First-principles data

## PbI2 (lead diiodide) (R3m)
DD-r²SCANH with spin-orbit coupling results
DD-r2SCANH minimum direct gap minus fundamental gap: 0.12 eV

## LiNbO3-type zinc metatitanate
DD-r²SCANH with spin-orbit coupling results
DD-r2SCANH minimum direct gap minus fundamental gap: 0.08 eV

## BaS2Sn (P2_1/c)
DD-r²SCANH with spin-orbit coupling results
DD-r2SCANH minimum direct gap minus fundamental gap: 0.17 eV

## CuIIn2Se3 (P1)
DD-r²SCANH with spin-orbit coupling results
DD-r2SCANH minimum direct gap minus fundamental gap: 0.00 eV

## Ba2O6SnTh (C2/m)
DD-r²SCANH with spin-orbit coupling results
DD-r2SCANH minimum direct gap minus fundamental gap: 0.70 eV

## ZnGeTe5 (I-4)
DD-r²SCANH with spin-orbit coupling results
DD-r2SCANH minimum direct gap minus fundamental gap: 0.02 eV

## LuNa3O5Ti (C2)
DD-r²SCANH with spin-orbit coupling results
DD-r2SCANH minimum direct gap minus fundamental gap: 0.09 eV

## defect chalcopyrite zinc indium selenide
DD-r²SCANH with spin-orbit coupling results
DD-r2SCANH minimum direct gap minus fundamental gap: 0.00 eV

## double perovskite Ca2O6WZn
DD-r²SCANH with spin-orbit coupling results
DD-r2SCANH minimum direct gap minus fundamental gap: 0.02 eV

## stannite-type CuGaS4Zn2
DD-r²SCANH with spin-orbit coupling results
DD-r2SCANH minimum direct gap minus fundamental gap: 0.00 eV

## CsO6ScSn2 (P-31m)
DD-r²SCANH with spin-orbit coupling results
DD-r2SCANH minimum direct gap minus fundamental gap: 0.17 eV

## Ba(SCN)2 (barium thiocyanate) (C2/c)
DD-r²SCANH with spin-orbit coupling results
DD-r2SCANH minimum direct gap minus fundamental gap: 0.06 eV

## orthorhombic stannous tungstate
DD-r²SCANH with spin-orbit coupling results
DD-r2SCANH minimum direct gap minus fundamental gap: 0.02 eV

## AsO8PSb2 (P-1)
DD-r²SCANH with spin-orbit coupling results
DD-r2SCANH minimum direct gap minus fundamental gap: 0.24 eV

## RbBe2(BO3)F2 (R-3c)
DD-r²SCANH with spin-orbit coupling results
DD-r2SCANH minimum direct gap minus fundamental gap: 0.00 eV

## GeINaO6 (P312)
DD-r²SCANH with spin-orbit coupling results
DD-r2SCANH minimum direct gap minus fundamental gap: 0.21 eV

## KYCdTe3 (Cmcm)
DD-r²SCANH with spin-orbit coupling results
DD-r2SCANH minimum direct gap minus fundamental gap: 0.08 eV

## Cs2SiAsP (C2/m)
DD-r²SCANH with spin-orbit coupling results
DD-r2SCANH minimum direct gap minus fundamental gap: 0.36 eV

## CuLaPbS3 (Cmcm)
DD-r²SCANH with spin-orbit coupling results
DD-r2SCANH minimum direct gap minus fundamental gap: 0.13 eV

## CoPS (cobalt phosphosulfide) (Pmn2_1)
DD-r²SCANH results
DD-r2SCANH minimum direct gap minus fundamental gap: 0.70 eV

## B2BeO6Th (Pca2_1)
DD-r²SCANH with spin-orbit coupling results
DD-r2SCANH minimum direct gap minus fundamental gap: 0.00 eV

## Mg2Sb2Sr (P-3m1)
DD-r²SCANH with spin-orbit coupling results
DD-r2SCANH minimum direct gap minus fundamental gap: 0.80 eV

## LuO4Pa (R-3m)
DD-r²SCANH with spin-orbit coupling results
DD-r2SCANH minimum direct gap minus fundamental gap: 0.11 eV

## Cl2KTl (Fm-3m)
DD-r²SCANH with spin-orbit coupling results
DD-r2SCANH minimum direct gap minus fundamental gap: 0.56 eV

## AsCaNa (Pnma)
DD-r²SCANH with spin-orbit coupling results
DD-r2SCANH minimum direct gap minus fundamental gap: 0.00 eV

## Cs2LiPS4 (C2/c)
DD-r²SCANH with spin-orbit coupling results
DD-r2SCANH minimum direct gap minus fundamental gap: 0.00 eV

## γ′-gallium(II) selenide (R-3m)
DD-r²SCANH with spin-orbit coupling results
DD-r2SCANH minimum direct gap minus fundamental gap: 0.00 eV

## IrSSb (Pmn2_1)
DD-r²SCANH with spin-orbit coupling results
DD-r2SCANH minimum direct gap minus fundamental gap: 0.91 eV

## AlAuTe2 (I-42d)
DD-r²SCANH with spin-orbit coupling results
DD-r2SCANH minimum direct gap minus fundamental gap: 0.00 eV

## HMoO5TlZn (C2/m)
DD-r²SCANH with spin-orbit coupling results
DD-r2SCANH minimum direct gap minus fundamental gap: 0.33 eV

## Sr2SiS4 (P21)
DD-r²SCANH with spin-orbit coupling results
DD-r2SCANH minimum direct gap minus fundamental gap: 0.19 eV

## KCl3 (Pnnm)
DD-r²SCANH results
DD-r2SCANH minimum direct gap minus fundamental gap: 0.12 eV